Simulation summary

ordered Hf0.5Zr0.5O2 (space group #59) was studied in MACE-MPA-0 (machine-learned potential), where its atomic volume equals 11.5 Å^3/atom.
Within DFT-PBE, GaInAsSb (space group P3m1) (remark: doubtful: it includes the strain energy of another functional's geometry) is found to have a ΔHf of -0.19 eV per atom.
A 2D form of VOClBr (space group #44) (3L) was studied in PBE+D3(BJ), where its cleavage energy Ecl equals 0.28 J m-2.
A 2D form of ZrGeTe4 (space group #36) (1L) was studied in DFT-HSE06, where its CBM depth below vacuum equals 3.84 eV.
Within DFT-PBE, a neutral Zn vacancy (site 1 of 2) in 4H-ZnS (space group #186) (32-atom supercell) is found to have a mean outward relaxation of the nearest neighbours around the defect of -0.018 Å and a maximum host-atom displacement of 0.059 Å.
Ni3Pt3Fe2 (space group #25) was studied in DFT (LDA) (remark: doubtful: it includes the strain energy of another functional's geometry), where its ΔHf equals -0.09 eV per atom.
A neutral Ti vacancy in MoNbTiSi6 (space group #3) (36-atom supercell) was studied in DFT-PBEsol, where its mean outward relaxation of the nearest neighbours around the defect equals -0.064 Å and its maximum host-atom displacement equals 0.137 Å.
Within DFT-PBE, a 2D form of 3R-WS2 (space group #160) (2L) (remark: doubtful) is found to have a CBM depth below vacuum of 3.95 eV.